Simulation summary

At the PBEsol level, RbInP (C2/m, No. 12) shows a bulk modulus of 29 GPa.

At the rVV10 level, Sn5S8Se2 (C2/m) shows a bulk modulus of 36 GPa.

At the MACE-MPA-0 (machine-learned potential) level, PdPtNi<sub>2</sub>Si<sub>2</sub> (P2<sub>1</sub>/m, No. 11) shows a bulk modulus of 182 GPa.

At the PET-OMAD-S (machine-learned potential) level, SrScCuTe<sub>3</sub> (P2<sub>1</sub>/m, No. 11) shows a bulk modulus of 40 GPa.

According to r2SCAN, ZrSeS (Imma, No. 74) has a bulk modulus of 42 GPa.

At the PBEsol level, Mg<sub>2</sub>PtAg<sub>3</sub>O<sub>6</sub> (C2/m, No. 12) shows a bulk modulus of 126 GPa.

According to PET-OMat-S (machine-learned potential), ordered Zr<sub>0.5</sub>Ti<sub>0.5</sub>FeH (C2/m, No. 12) has a bulk modulus of 150 GPa.

According to SevenNet-0 (machine-learned potential), LaSbO4 (C2/c) has a bulk modulus of 120 GPa.

At the PBEsol level, Ni<sub>3</sub>Te<sub>2</sub>Se<sub>4</sub> (C2/m, No. 12) shows a bulk modulus of 98 GPa.

At the PBEsol level, ScCuIn (P-62m, No. 189) shows a bulk modulus of 96 GPa.

At the MACE-MPA-0+D3(BJ) (machine-learned potential) level, CsRbSnBr<sub>6</sub> (F-43m, No. 216) shows a bulk modulus of 11 GPa.

At the BEEF-vdW level, Zn<sub>2</sub>InAl<sub>2</sub> (I4/mmm, No. 139) shows a bulk modulus of 52 GPa.

According to HSE06, LaAuGa2 (Cmcm) has a bulk modulus of 85 GPa.

According to SevenNet-l3i5 (machine-learned potential), FeSnPb (Ima2, No. 46) has a bulk modulus of 86 GPa.

According to PET-OMat-S (machine-learned potential), Pd<sub>2</sub>FePt<sub>3</sub>Co<sub>2</sub>Ni<sub>2</sub> (I4mm, No. 107) has a bulk modulus of 182 GPa.

According to PET-MAD-S 1.6 (machine-learned potential), Sr<sub>3</sub>Hg<sub>2</sub>SnGe (C2/c, No. 15) has a bulk modulus of 36 GPa.